the reaction TaCp(CO)4(g) + 2 SiH3N(CH3)2(g) → TaSi2(s) + 2 CH3NCH2(g) + 5/2 C2H4(g) + 4 CO(g) + 3/2 H2(g) was studied in ωB97M-V with measured sublimation enthalpies and rev-vdW-DF2's formation energy of the solid (remark: this method missed its lab check), where its Δ_rH(298 K) equals 3.10 eV.
the reaction Cu(P(CH3)3)Cp(g) + 1/2 HCOOH(g) → Cu(s) + CpH(g) + P(CH3)3(g) + 1/2 CO2(g) was studied in ωB97M-V with measured sublimation enthalpies (remark: this method missed its lab check), where its Δ_rH(298 K) equals -0.28 eV.